Simulation summary

* AgMgSc4Zn2(11-20) (No. 166), thickness t = 9.6 Å: HSE computed band gap 0.00 eV
* Mo2S2SeTe (No. 12), sheet, layer count 3: r2SCAN+rVV10 computed band gap 0.88 eV